Computed values

La2Sb(010) (space group Pnma, No. 62), 10.1 Å thick film | PBEsol | workfunction: 3.10 eV
SnO(010) (space group P212121, No. 19), 8.2 Å thick film | PBEsol | IP: 5.30 eV; vs experimental value: SnO (P4/nmm): ionisation energy = 4.65 eV (film, p-type, measured in air, photoelectron spectroscopy in air)
ordered Sn0.25Si0.25Ge0.5 (space group Amm2, No. 38), Sb(Si), 1-in-8 replacement | r²SCAN | a-axis lattice constant: 4.161 Å | b-axis length: 8.350 Å | unit cell dimension c: 11.78 Å | mean distance between the dopant and its 4 nearest neighbours: 2.719 Å | relative change in volume per atom: 2.922 %
Ni4AlGe (space group Pmc21, No. 26), Tl(Al), 1-in-4 replacement | WC | density of electronic states g(E) within roughly 0.4 eV on either side of the Fermi level: 0.561 states/eV per atom
Fe6NiPtB8 (space group C2, No. 5) | r²SCAN | net spin moment: 0.51 μB per atom
hexagonal-diamond Ge (space group P63/mmc), Pt substituting for Ge, 1 in 36 | PBEsol | substitution energy E_sub: 0.25 eV
antiperovskite Ca3SnO (space group Pm-3m, No. 221) | SevenNet-l3i5 (machine-learned potential) | ΔHf: -1.63 eV per atom
ordered LaAl0.75Ga0.25 (space group C2/m, No. 12) | LDA (remark: doubtful: it includes the strain energy of another functional's geometry) | ΔHf: -0.43 eV per atom
PtAgO2(001) (space group P2/m, No. 10), 19.5 Å thick film | r²SCAN | workfunction: 5.67 eV
TiIr2Ga (space group P4/mmm, No. 123), Sn(Ga), 1-in-8 replacement | r2SCAN-L | density of electronic states g(E) within roughly 0.4 eV on either side of the Fermi level: 0.586 states/eV per atom
Nb2RuCo3(10-10) (space group P63/mmc, No. 194), 12.4 Å thick film | HSE06 | density of electronic states g(E) within roughly 0.2 eV on either side of the Fermi level: 0.508 states/eV per atom | spin polarisation near the Fermi level: 7.13 % | maximum atom-resolved spin moment: 2.157 Bohr magnetons
CoCu3 (space group P-6m2, No. 187) | HSE06 | calculated band gap: 0.00 eV
Sr2GeF8 (space group C2/m, No. 12) | HSE06 | mean atomic volume: 15.0 A^3/atom
VW2Si6(001) (space group C222, No. 21), 19.3 Å thick film | HISS | density of electronic states g(E) within roughly 0.2 eV on either side of the Fermi level: 0.223 states/eV per atom
MnPd2Pt2Zn3 (space group Pmmm) | r²SCAN | net spin moment: 0.58 μB per atom
ZrIn3(100) (space group I4/mmm, No. 139), 6.3 Å thick film | r²SCAN (remark: doubtful) | density of electronic states g(E) within roughly 0.2 eV on either side of the Fermi level: 0.736 states/eV per atom
MgGa2Al2(100) (space group I4/mmm, No. 139), 4.1 Å thick film | HSE06 (remark: doubtful) | density of electronic states g(E) within roughly 0.2 eV on either side of the Fermi level: 0.296 states/eV per atom
post-perovskite MgGeO3 (space group Cmcm, No. 63), Ga(Mg), 1-in-6 replacement | r²SCAN | total spin magnetic moment of the cell: 0.926 Bohr magnetons | maximum atom-resolved spin moment: 0.419 Bohr magnetons
Ag2S (space group P212121), (001) surface, 10.6 Å film | PBEsol | calculated band gap: 0.34 eV; vs experimental value: bulk Ag2S (α, P21/c): band gap = 0.9 eV (bulk, approximate value)
NpAu2Si2 (space group I4/mmm, No. 139), neutral Vac(Si), 25-atom supercell | PBEsol | density of electronic states g(E) within roughly 0.4 eV on either side of the Fermi level: 1.531 states/eV per atom | spin polarisation near the Fermi level: 77.40 % | total spin magnetic moment of the cell: 19.18 Bohr magnetons | maximum atom-resolved spin moment: 3.675 Bohr magnetons
Au3TaSe4 (space group P-43m, No. 215), neutral Vac(Au), 32-site supercell, all Δμ = 0 relative to the elemental phases | PET-OMat-S (machine-learned potential) | formation energy: -0.31 eV
Cu2CdGeS4 (space group I-42m, No. 121) | PBEsol | bulk modulus B: 81 GPa
TaCrB4(11-20) (space group P6/mmm, No. 191), 7.6 Å thick film | HSE06 (remark: doubtful: it includes the strain energy of another functional's geometry) | surface energy γ: 3.40 J m-2
Au7Ag2In2 (space group C2/m), (110) surface, 18.6 Å film | PBEsol | density of electronic states g(E) within roughly 0.2 eV on either side of the Fermi level: 0.310 states/eV per atom